SCAN+rVV10 gives Al1 Pd2 Sn3 [Pn-3m] (remark: doubtful: it includes the strain energy of another functional's geometry) an energy of mixing from PdAl2 and PdSn2 in the Fm-3m structure of 26.51 meV/atom. PBEsol predicts that LuTi2Al4 [I4/mmm] has an elastic constant C33 of 163.0 GPa, an elastic constant C44 of 76.02 GPa, a highest zone-centre vibration of the computed cell of 375.6 cm⁻¹, a Poisson's ratio (Hill average) of 0.231, a longitudinal speed of sound in a polycrystal of 6.138 km/s and a transverse speed of sound in a polycrystal of 3.631 km/s. PET-OMAD-S (machine-learned potential) gives Ag1 K1 Se1 [P4/nmm] (+1.8% shear deformation between [001] and [110]) a lowest optical phonon at the zone centre (negative if imaginary) of 46.30 cm⁻¹. r2SCAN predicts that As3 Sc4 Se1 [Cmmm] (remark: without LO-TO splitting) has a top optical phonon of 274 cm-1. SCAN gives Ge3 Si1 Ti2 [Cm] a theoretical band gap of 0.00 eV. OFR2 predicts that ZnInAlS4 [I-4] (+3% biaxial strain in the (100) plane) has an energy relative to the unstrained cell of 6.808 meV/atom and a mean in-plane stress, positive in tension of 1.639 GPa. PBEsol predicts that Cu1 P1 Sr1 [P63/mmc] has a density of states within about 0.2 eV of the Fermi level of 0.126 states/eV per atom. MACE-MPA-0 (machine-learned potential) gives A15 V3Au ((001)-plane biaxial strain: +2.4%, cell clamped out of plane) an energy relative to the unstrained cell of 16.59 meV/atom and a mean in-plane stress, positive in tension of 7.133 GPa.